Simulation summary

At the DFT-r2SCAN level, LiBaFeF6 (space group P-31c) shows a total magnetic moment per atom of 0.56 μB per atom.

According to SevenNet-0 (machine-learned potential), Zn4InAlO7 (space group #194) has a bulk modulus B of 148 GPa.

According to MACE-MPA-0 (machine-learned potential), TiN (space group #194) has an elastic stiffness coefficient c44 of 135.6 GPa, a polycrystalline Poisson's ratio ν (Hill average) of 0.221, a vL (polycrystal) of 9.637 km s⁻¹, a polycrystalline shear wave velocity of 5.769 km s⁻¹ and a Debye temperature (elastic) of 899.5 K. In the lab, TiN (B1, Fm-3m) shows a Debye temperature of 636 K (calorimetric, computed per mole of metal atoms only, low-temperature specific heat). In the lab, TiN (Fm-3m) shows a Poisson's ratio of 0.19 (polycrystal, 298 K), a longitudinal speed of sound of 9.4 km/s (Brillouin scattering) and a transverse speed of sound of 5.72 km/s (Brillouin scattering).

According to PBE+D3(BJ), CdCl2 (space group #186) has a density ρ of 4.051 g/cc, a mean nearest-neighbor separation of 2.652 Å, an a-axis length of 3.855 Å, a unit-cell parameter c of 11.68 Å and a Cl-site bond length averaged over the 3 nearest neighbours of 2.652 Å. As measured, CdCl2 (C19, R-3m) has a density of 4.047 g/cm³.

At the DFT-PBE level, K2Fe2Co (space group Cmce) shows a heat of formation of 0.81 eV/atom.

At the DFT-r2SCAN level, GaAl2Sb3 (space group #44) shows a reciprocal of the direction-averaged inverse hole effective mass of 0.144 mₑ.

According to PET-MAD-S 1.6+D3(BJ) (machine-learned potential), Te-I (-0.75% biaxial strain in the (11-20) plane) has a lowest optical phonon frequency at Γ (imaginary shown as negative) of 87.23 cm^-1.

According to PET-MAD-S 1.6 (machine-learned potential), SnSi5 (space group #156) (-0.5% biaxial strain in the (0001) plane) (remark: without LO-TO splitting) has an ω_max(Γ) of 496 cm^-1.

According to PBE0@PBE, CO2 (space group #96) has a calculated direct band gap of 10.02 eV.

At the PET-OMAD-S (machine-learned potential) level, SrSiSb (space group #146) shows a lowest optical phonon frequency at Γ (imaginary shown as negative) of -60.42 cm^-1.

At the rev-vdW-DF2 level, an isolated sheet of Pt3SSe2Te3 (remark: doubtful) shows a work function of 5.24 eV.

At the DFT-PBE level, InGaP2 (space group Pmn21) (-2.25% biaxial strain in the (001) plane, other dimensions held) (remark: doubtful) shows an εs of 13.2.

According to DFT (LDA), CsO3Cl (space group #31) (remark: doubtful) has a reciprocal of the direction-averaged inverse hole effective mass of 2.696 mₑ.

According to DFT-PBE, IrPdGe2 (space group #26) has a volume per atom of 16.2 A^3/atom.

At the MACE-MPA-0 (machine-learned potential) level, Al8As7Sb (space group #6) shows a volume per atom of 24.1 A^3/atom.

At the MACE-MPA-0 (machine-learned potential) level, Pb2Ir2O5 (space group P4/mmm) shows a volume per atom of 14.0 A^3/atom.